DFT results

transition-state theory on optB88-vdW//r2SCAN+rVV10 gives MoCl5 adsorbed on OH-terminated amorphous SiO2 (4.1 OH nm⁻²) (1.45 nm² cell) (remark: not checked against measurements; one patch of a glass that a learned potential made; the slab has a lower form) a Arrhenius activation energy of molecular desorption (250 °C) of 1.09 eV, a log10 of the rate constant of molecular desorption in s⁻¹ (150 °C) of 4.8, a log10 of the rate constant of molecular desorption in s⁻¹ (250 °C) of 7.4, a log10 of the rate constant of molecular desorption in s⁻¹ (350 °C) of 9.0 and a log10 of the rate constant of molecular desorption in s⁻¹ (450 °C) of 10.2.
transition-state theory on optB88-vdW//r2SCAN+rVV10 predicts that tricarbonyl(cycloheptatriene)molybdenum adsorbed on a full inhibitor layer of acetylacetone (enol) (bound by Hacac → C5H7O2* + ½ H2; 2.7 per nm²) on pristine W(110) (1.48 nm² cell) (remark: not checked against measurements; with estimated vibrations) has a Arrhenius activation energy of molecular desorption (250 °C) of 0.64 eV, a log10 of the rate constant of molecular desorption in s⁻¹ (150 °C) of 10.3, a log10 of the rate constant of molecular desorption in s⁻¹ (250 °C) of 11.8 and a log10 of the rate constant of molecular desorption in s⁻¹ (350 °C) of 12.8.
transition-state theory on ωB97M-V//r2SCAN+rVV10 predicts that butyltrihydroxysilane adsorbed on amorphous Si3N4 with 4.3 NH2 and 4.3 NH per nm² (1.16 nm² cell) (remark: not checked against measurements; one patch of a glass that a learned potential made; the slab has a lower form) has a Arrhenius activation energy of molecular desorption (250 °C) of 1.32 eV, a log10 of the rate constant of molecular desorption in s⁻¹ (150 °C) of 4.5, a log10 of the rate constant of molecular desorption in s⁻¹ (250 °C) of 7.5, a log10 of the rate constant of molecular desorption in s⁻¹ (350 °C) of 9.5 and a log10 of the rate constant of molecular desorption in s⁻¹ (450 °C) of 11.0.
transition-state theory on optB88-vdW//r2SCAN+rVV10 predicts that WCl5 adsorbed on a full inhibitor layer of acetic acid (bound by AcOH + OH* → C2H3O2* + H2O; 5.4 per nm²) on OH-terminated amorphous Al2O3 (7.2 OH nm⁻²) (1.11 nm² cell) (remark: not checked against measurements; one patch of a glass that a learned potential made; the reference layer relaxed to a lower form; the slab has a lower form; with estimated vibrations) has a Arrhenius activation energy of molecular desorption (400 °C) of 1.22 eV, a log10 of the rate constant of molecular desorption in s⁻¹ (250 °C) of 6.3, a log10 of the rate constant of molecular desorption in s⁻¹ (400 °C) of 8.9 and a log10 of the rate constant of molecular desorption in s⁻¹ (550 °C) of 10.6.
transition-state theory on rev-vdW-DF2//r2SCAN+rVV10 predicts that isopropoxodimethylaluminium adsorbed on a full inhibitor layer of acetylacetone (enol) (bound by Hacac → C5H7O2* + ½ H2; 2.5 per nm²), less one molecule per cell, on pristine Ru(0001) (1.57 nm² cell) (remark: not checked against measurements; with estimated vibrations) has a Arrhenius activation energy of molecular desorption (250 °C) of 1.39 eV, a log10 of the rate constant of molecular desorption in s⁻¹ (150 °C) of 3.0, a log10 of the rate constant of molecular desorption in s⁻¹ (250 °C) of 6.2 and a log10 of the rate constant of molecular desorption in s⁻¹ (350 °C) of 8.4.
transition-state theory on r2SCAN+rVV10 predicts that MoCl5 adsorbed on a full inhibitor layer of pyridine (bound by pyridine → C5H4N* + ½ H2; 4.5 per nm²) on bare TiN(100) (1.78 nm² cell) (remark: not checked against measurements; each molecule is taken to wait as the bound ion; its electronic state is in doubt; the adsorbed precursor is ionized, so this holds only at about one per cell; with estimated vibrations) has a Arrhenius activation energy of molecular desorption (400 °C) of 2.37 eV, a log10 of the prefactor of molecular desorption in s⁻¹ (400 °C) of 16.8, a log10 of the rate constant of molecular desorption in s⁻¹ (250 °C) of -6.1, a log10 of the rate constant of molecular desorption in s⁻¹ (400 °C) of -0.9 and a log10 of the rate constant of molecular desorption in s⁻¹ (550 °C) of 2.3.
transition-state theory on optB88-vdW//r2SCAN+rVV10 predicts that HfCl4 adsorbed on a full inhibitor layer of 2,2,6,6-tetramethyl-3,5-heptanedione (enol) (bound by Hthd + OH* → C11H19O2* + H2O; 1.7 per nm²), less one molecule per cell, on amorphous HfO2 with 6.7 OH per nm² (1.19 nm² cell) (remark: not checked against measurements; one patch of a glass that a learned potential made; with estimated vibrations) has a Arrhenius activation energy of molecular desorption (250 °C) of 2.48 eV, a log10 of the rate constant of molecular desorption in s⁻¹ (150 °C) of -11.3, a log10 of the rate constant of molecular desorption in s⁻¹ (250 °C) of -5.7 and a log10 of the rate constant of molecular desorption in s⁻¹ (350 °C) of -1.8.
transition-state theory on optB88-vdW//r2SCAN+rVV10 predicts that trichloro(cyclopentadienyl)hafnium adsorbed on bare Mo(110) (1.12 nm² cell) (remark: not checked against measurements; the adsorbed molecule has a nearly broken bond) has a Arrhenius activation energy of molecular desorption (250 °C) of 2.73 eV, a log10 of the rate constant of molecular desorption in s⁻¹ (150 °C) of -14.1, a log10 of the rate constant of molecular desorption in s⁻¹ (250 °C) of -7.8, a log10 of the rate constant of molecular desorption in s⁻¹ (350 °C) of -3.6 and a log10 of the rate constant of molecular desorption in s⁻¹ (450 °C) of -0.6.
transition-state theory on optB88-vdW//r2SCAN+rVV10 predicts that tricarbonyl(1,3-cyclohexadiene)ruthenium adsorbed on pristine Cu(111) (0.88 nm² cell) (remark: not checked against measurements; a lower, reacted state exists) has a Arrhenius activation energy of molecular desorption (250 °C) of 0.61 eV, a log10 of the rate constant of molecular desorption in s⁻¹ (150 °C) of 11.1 and a log10 of the rate constant of molecular desorption in s⁻¹ (250 °C) of 12.5.